PET-MAD-S 1.6+D3(BJ) (machine-learned potential) gives Al5N2P3 [R3m] a shear modulus (Hill average) of 60.36 GPa, a Young's modulus (Hill average) of 153.4 GPa, an elastic constant C11 of 180.8 GPa, an elastic constant C12 of 59.20 GPa, an elastic constant C13 of 68.58 GPa and an elastic constant C33 of 264.9 GPa.
r2SCAN predicts that magnesium boron nitride [P4/mmm] has a shear modulus (Hill average) of 58.82 GPa, a Young's modulus (Hill average) of 152.8 GPa, an elastic constant C11 of 300.2 GPa, an elastic constant C12 of 17.68 GPa and an elastic constant C13 of 53.19 GPa.
PET-OMat-S (machine-learned potential) gives Ta2V3Co [R-3m] a shear modulus (Hill average) of 79.77 GPa, a Young's modulus (Hill average) of 211.0 GPa, an elastic constant C11 of 296.6 GPa, an elastic constant C12 of 143.5 GPa, an elastic constant C13 of 144.1 GPa and an elastic constant C33 of 327.3 GPa.
PET-OMat-S (machine-learned potential) gives MgRh5 [R32] a shear modulus (Hill average) of 80.59 GPa, a Young's modulus (Hill average) of 211.5 GPa, an elastic constant C11 of 314.9 GPa, an elastic constant C12 of 111.3 GPa, an elastic constant C13 of 127.0 GPa and an elastic constant C33 of 329.4 GPa.
PET-OMat-S (machine-learned potential) gives ordered Hf0.5Ti1.5Pd [P4mm] a shear modulus (Hill average) of 50.08 GPa, a Young's modulus (Hill average) of 133.4 GPa, an elastic constant C11 of 195.7 GPa, an elastic constant C12 of 95.05 GPa, an elastic constant C13 of 115.4 GPa and an elastic constant C33 of 151.5 GPa.
MACE-MPA-0 (machine-learned potential) gives Hf3ZrAu4Al4 [Imm2] a shear modulus (Hill average) of 59.29 GPa, a Young's modulus (Hill average) of 154.8 GPa, a highest zone-centre vibration of the computed cell of 336.8 cm⁻¹, an energy of mixing from ZrAuAl and HfAuAl in the P-6m2 structure of -1.839 meV/atom, a Poisson's ratio (Hill average) of 0.305 and a longitudinal speed of sound in a polycrystal of 4.290 km/s.
EAM (force field) predicts that AgCuAl2 [Cm] (remark: doubtful: it relaxed to a cell whose proportions differ from the given one's by over 8%) has a shear modulus (Hill average) of 38.59 GPa, a Young's modulus (Hill average) of 104.6 GPa, a Poisson's ratio (Hill average) of 0.355, a longitudinal speed of sound in a polycrystal of 5.369 km/s, a transverse speed of sound in a polycrystal of 2.544 km/s and an elastic Debye temperature of 340.4 K.
SevenNet-0 (machine-learned potential) predicts that La2GaNiB2N2 [P-4m2] has a shear modulus (Hill average) of 55.70 GPa, a Young's modulus (Hill average) of 149.8 GPa, an elastic constant C11 of 214.7 GPa, an elastic constant C12 of 137.2 GPa, an elastic constant C13 of 121.7 GPa and an elastic constant C33 of 259.7 GPa.